Computed values

formula & space group & case & theory & remark & result \\
\hline
W2MoSi6 & C2/m & -1% biaxial strain in the (001) plane & GGA-PBEsol & doubtful: the average over energy may be far from the value at the Fermi level itself, and can even change the other way & density of states within about 0.2 eV of the Fermi level 0.089 states/eV per atom \\
cubic FeKRb2F6 & - & - & GGA-PBE & - & largest spin moment on one atom 4.180 μB \\